1. orthorhombic ErRhSi (space group Pnma): DFT-r2SCAN CIE L* 73, CIELAB a* (+ red, − green) -4, b* value 2, C* 5
2. orthorhombic CPTa3 (space group Cmcm): DFT-r2SCAN CIE L* 75, CIELAB a* (+ red, − green) 1, b* value -1, C* 1
3. hexagonal Hg2Y (space group P6/mmm): DFT-r2SCAN CIE L* 76, CIELAB a* (+ red, − green) 3, b* value 6, C* 6
4. FeRuIrAl (space group F-43m): DFT-r2SCAN CIE L* 79, CIELAB a* (+ red, − green) 2, b* value -5, C* 6
5. YNi4Au (space group F-43m): DFT-r2SCAN CIE L* 85, CIELAB a* (+ red, − green) -2, b* value 8, C* 8
6. tetragonal Ga4La5Mg (space group P4/mmm): DFT-r2SCAN CIE L* 83, CIELAB a* (+ red, − green) -4, b* value 1, C* 4
7. La2PdSn6 (space group Amm2): DFT-r2SCAN CIE L* 79, CIELAB a* (+ red, − green) 2, b* value 3, C* 3
8. Zn12Al17 (space group I-43m): DFT-r2SCAN CIE L* 96, CIELAB a* (+ red, − green) 0.00, b* value 0.00, C* 0.00
9. tetragonal GaMg5Zn (space group P4/mmm): DFT-r2SCAN CIE L* 91, CIELAB a* (+ red, − green) 2, b* value 0.00, C* 2
10. monoclinic BaP2Rh2 (space group C2/c): DFT-r2SCAN CIE L* 73, CIELAB a* (+ red, − green) 2, b* value 5, C* 5
11. La2IrAgZn (space group P21/m): DFT-r2SCAN CIE L* 76, CIELAB a* (+ red, − green) 2, b* value 4, C* 4
12. tetragonal Pd6ScZr (space group P4/mmm): DFT-r2SCAN CIE L* 83, CIELAB a* (+ red, − green) -2, b* value -4, C* 4